First-principles data

Q: What does r²SCAN give for Ba2TiO3(TeO3) [R3]?
A: The electron mass (in the ab plane) is 1.8 m_e and the electron mass (along c) is 1.9 m_e.

Q: What does r²SCAN give for Sr2CeTa2N6 [I4/mmm]?
A: The electron mass (in the ab plane) is 2.0 m_e.

Task: estimate the r2SCAN+rVV10 result for Ca[B(OH)4]2 [P-1].
Answer: electron mass (at 14° from [1−1−1]) 0.51 m_e, electron mass (at 5° from [11−1]) 0.55 m_e and electron mass (at 16° from [101]) 0.57 m_e

Q: What does r²SCAN give for CsLi7(P2O7)2 [P-1]?
A: The electron mass (at 18° from a) is 0.53 m_e, the electron mass (at 21° from b) is 0.65 m_e and the electron mass (at 18° from [1−11]) is 0.68 m_e.

Task: estimate the r2SCAN+U result for BiFeF6 [R-3].
Answer: electron mass (along c) 35 m_e

Task: estimate the r2SCAN+rVV10 result for tellurium tetrafluoride (TeF4) [C2/c].
Answer: electron mass (at 17° from [10−1]) 0.82 m_e, electron mass (along b) 1.1 m_e and electron mass (at 8° from [101]) 2.4 m_e

Task: estimate the r2SCAN+rVV10 result for Bi2OSF2 [Pmc21].
Answer: electron mass (along a) 0.37 m_e, electron mass (along b) 1.2 m_e and electron mass (along c) 2.1 m_e

Q: What does r2SCAN+U give for MoSi2O6 [C2/c]?
A: The electron mass (at 5° from c) is 5.5 m_e, the electron mass (along b) is 9.8 m_e and the electron mass (at 5° from the normal to the bc plane) is 45 m_e.

Task: estimate the r2SCAN+rVV10 result for Y3In3USe8 [R-3m].
Answer: electron mass (in the ab plane) 6.3 m_e

Q: What does r2SCAN+rVV10 give for C4H6N4O8 [P-1]?
A: The electron mass (at 9° from b) is 7.3 m_e, the electron mass (at 11° from the normal to the ab plane) is 13 m_e and the electron mass (at 17° from the normal to the bc plane) is 43 m_e.

Q: What does r²SCAN give for K3CrO3F3 [R3]?
A: The electron mass (in the ab plane) is 6.2 m_e and the electron mass (along c) is 5.4 m_e.

Q: What does r2SCAN+rVV10 give for C10H6N2O4 [P-1]?
A: The electron mass (at 12° from the normal to the ab plane) is 6.0 m_e, the electron mass (at 21° from a) is 13 m_e and the electron mass (at 22° from b) is 19 m_e.

Task: estimate the r²SCAN result for cesium hexafluoroplatinate(IV) (Cs2PtF6) [P-3m1].
Answer: electron mass (in the ab plane) 5.3 m_e and electron mass (along c) 16 m_e

Task: estimate the r2SCAN+rVV10 result for C14H9Cu2N5S2 [P21].
Answer: electron mass (along b) 1.9 m_e, electron mass (along a) 6.9 m_e and electron mass (normal to the ab plane) 38 m_e

Q: What does r²SCAN give for Hf3ZrO8 [P-1]?
A: The electron mass (at 12° from the normal to the bc plane) is 1.1 m_e, the electron mass (at 10° from c) is 1.4 m_e and the electron mass (at 13° from b) is 6.5 m_e.

Q: What does r²SCAN give for 6H-perovskite Ba3YRu2O9?
A: The electron mass (in the ab plane) is 6.6 m_e.